Within DFT (LDA), perovskite BaTiO3 ((001) film clamped to the lattice of SrMoO3, space group Cm, pseudocubic axes a ≤ b) (remark: not checked against measurements) is found to have a unit cell parameter a of 3.919 Å, a length of lattice vector b of 3.919 Å, a c-axis lattice constant of 3.988 Å, a V$_{f}$.u. of 61.25 Å3 and a mean interoctahedral B–X–B bond angle of 174.8 deg.